- the gas-phase dissociative electron attachment e⁻ + HONO → NO + OH⁻, parent molecule: nitrous acid: r2SCAN-D4//ωB97X-D3(BJ) (remark: not checked against measurements) thermochemical threshold at 0 K 0.52 eV
- gas-phase ion-pair formation e⁻ + Hf(MeCp)2Me(OMe) → Hf(MeCp)2Me⁺ + OCH3⁻ + e⁻: B2GP-PLYP-D3(BJ)//ωB97X-D3(BJ) (remark: not checked against measurements) thermochemical threshold at 0 K 8.64 eV
- the gas-phase dissociative electron attachment e⁻ + ZrF3(OH) → ZrF2(OH) + F⁻: B2GP-PLYP-D3(BJ)//ωB97X-D3(BJ) (remark: not checked against measurements) thermochemical threshold at 0 K 3.35 eV
- β-Si3N4 (P63/m), O on N's site, 2c (on the threefold axis) N site, charge -1, no free-carrier scattering, 1e20 defects/cm³: PBEsol (partly with r2SCAN force constants) + T-matrix and Boltzmann transport (remark: the same calculation in r2SCAN missed its lab check on dopants that give free carriers; the defect's scattering is probably a little low; this method makes the pure crystal's conductivity far too high) mode-averaged phonon-defect scattering rate at ν = 2 THz 0.63 ns⁻¹, mode-averaged phonon-defect scattering rate at ν = 3 THz 6.7 ns⁻¹, mode-averaged phonon-defect scattering rate at ν = 4 THz 9.0 ns⁻¹, mode-averaged phonon-defect scattering rate at ν = 6 THz 150 ns⁻¹, mode-averaged phonon-defect scattering rate at ν = 8 THz 140 ns⁻¹, mode-averaged phonon-defect scattering rate at ν = 12 THz 130 ns⁻¹
- fourth transition state in the aqueous cleavage of the Si-Si bond of SiF3-SiH3 (a cluster model of silicon) by OH⁻, 3 further explicit waters, etchant at 1 mol/L, associative path; at this point: 2 H transfers: B3LYP-D4/C-PCM r(Si–Si_leaving) 4.199 Å, imaginary frequency (absolute value) 262 cm^-1
- SiOCH, modeled as methylated amorphous SiO$_{2}$ with 2.8 Si-CH$_{3}$ and 1.4 OH per nm², reaction OctPO3H2 → C8H18O3P* + H* (by O-H scission, opening one of the surface's Si-O bonds; OctPO3H2 = octylphosphonic acid), 2.90 nm² cell: r2SCAN+rVV10 (remark: one patch of a glass that a learned potential made; the slab may have a lower form) d$_{TS}$(H–O) of the bond formed in the reaction 1.01 Å, d$_{TS}$(O–Si) of the bond formed in the reaction 1.76 Å, d$_{TS}$(O–H) of the bond cleaved in the reaction 1.59 Å, d$_{TS}$(O–Si) of the bond cleaved in the reaction 2.26 Å, lower bound on the imaginary frequency of the transition state 110 cm^-1
- SiO$_{2}$/Si(001) interface (model 3), Si dangling bond (backed by three Si, a centre of the Pb family) with added H near the interface, 0.9 Å into the Si from interface 1: HSE (remark: one site in one model; a lower structure may be missing; this method missed its lab check) passivation reaction energy referenced to molecular H$_{2}$ (E$_{F}$ at Si mid-gap, negative = exothermic) -1.17 eV
- clean W(100) surface, one impact of a neutral 25 eV He atom, incident along the normal, on a line that passes 1.27 Å from W at the top and 1.01 Å from W 1.5 Å below the top, slab at 0 K: r2SCAN molecular dynamics (remark: one trajectory, not a mean) E$_{kin}$ of the remaining atoms at the final time step (109 fs) 1.59 eV, rise in the system's potential energy when the run ends at 109 fs 1.84 eV, energy lost to the surrounding solid (modeled as damping) by the end of the simulation at 109 fs 0.21 eV